Pb3Si4Ge in Pm, #6 by HSE06 => volume per atom 27.1 Å³/atom
KSnP in R3m by GW (G₀W₀@PBE) => theoretical lowest direct band-gap energy E_dir 1.456 eV